According to HISS, a Si dangling bond (backed by three Si, a centre of the Pb family) near the interface of SiO₂ on (001)-oriented Si (0.9 Å into the Si from interface 1, total charge -1, reaction: Si-H + H in a bond of the channel → bare Si + H2) (remark: one path at one site in one model; the bonds that change differ from those named; the same calculation in HSE06 missed its lab check) has an energy of the transition state relative to the neutral dangling bond alone, H2 in the gas and an electron at the conduction edge of Si of 0.57 eV and an energy of the final state relative to the neutral dangling bond alone, H2 in the gas and an electron at the conduction edge of Si of -0.08 eV.